With r²SCAN, we obtain for Ti3Bi [Pm-3n] a largest local moment of 0.62 μ_B, a saturation magnetization of 0.41 T, an absolute spin polarisation at the Fermi level of 2 % and a magnetic energy difference ΔE = E_other − E_FM (lowest-energy other order) of 16 meV per magnetic atom.

Calculations on Ti2CuB3 [Cmcm] with r²SCAN yield a volume of 10 Å3/atom.

Calculations on NiZr(BO3)2 [R-3] with r2SCAN, Reuss's bound at 300 K yield a r2SCAN Reuss-averaged bulk modulus at 300 K of 160.0 GPa.

Calculations on Ba2PbSbO6 [C2/m] with r²SCAN yield a mass per unit volume of 7.50 g cm⁻³, an E_hull (compound itself excluded from the hull) of -2 meV per atom, an E_coh of 4.82 eV/atom and a density of states at the Fermi energy of 0.12 per eV per atom.